DFT results

The (21-34) face of Y3InO6 (R-3, #148) was studied in r2SCAN, where its specific surface energy equals 1.33 J m⁻².
Substitutional Pb on the Sn site in Bi2SnS4 (R-3m, #166) was studied in the study of a defect in HSE06 (with r²SCAN+rVV10's lattice and size correction), where its HSE06 ionization energy of the deepest defect level, measured from the nearer band edge equals 0.39 eV.
Within r2SCAN, huntite-type YGa3(BO3)4 is found to have a mass density of 4.62 g/cm^3, an energy relative to competing phases of 5 meV per atom and a cohesive energy (E_coh) of 6.17 eV/atom.
Zr2NiP (P2_1/m, #11) was studied in r2SCAN, where its shear elastic modulus equals 91 GPa and its E equals 230 GPa.
Within the study of a defect (r²SCAN, against HSE06's band edges), interstitial Na in Zr3N4 (Pnma) is found to have a defect formation energy for a midgap Fermi level, minimized over the allowed atomic chemical potentials of 2.79 eV and an interstitial formation energy at mid-gap (elemental reference) of 1.89 eV.
The (001) surface of Ca3Pd2AsP2 (Cmcm) was studied in RPBE (remark: on the CaPd side of (001), next to Pd), where its H2 dissociation TS energy (RPBE) equals -0.01 eV.
Within HSE06, La8Sc7IrO24 (P-1, #2) is found to have a mean atomic volume of 13.1 Å³/atom.
F at an interstitial site in pyrite-type NiP2 was studied in r2SCAN, where its interstitial fluorine binding energy equals 0.25 eV, its V(host + one F atom) − V(host) equals 13.7 Å³ and its total magnetic moment of the cell with one extra F atom relative to the pristine cell equals 0.00 μ_B.
Rh on W's site in Zn2WO4 (C2/c) was studied in the study of a defect (r²SCAN, along one configuration coordinate), where its defect emission linewidth (FWHM) at T = 300 K equals 0.40 eV and its Huang-Rhys factor of the defect equals 5.9.
Within r²SCANh, Ag8Hg3Ge4OsTe8S8 (P1, #1) is found to have a mass density of 6.27 g/cm^3 and an energy relative to competing phases of 132 meV per atom.
The (230) face of MgIn2GeN4 (Pc, #7) was studied in r2SCAN (remark: may be polar), where its specific surface energy equals 1.68 J m⁻².
Within r²SCAN+U, YCoW2O8 (P-1, #2) is found to have a bulk modulus B of 158 GPa.